{"compound": "gallium arsenide (GaAs)", "system": "As-site Si adjacent to antisite Ga on the As sublattice, charge +1, spin 1, about Cs symmetry, nucleus: As with 4 Ga at 2.43 to 2.47 Å, 4.03 Å from the atom with the most spin, mean of 2 alike", "method": "PBEsol on HSE06 geometries", "remark": "the ground state is unsure; a mean over unlike nuclei or directions; not a gapped ground state in this method", "⁷⁵As nuclear quadrupole coupling constant [MHz]": 15.3, "net unpaired spin inside the atomic Voronoi polyhedron [electrons]": 0.050}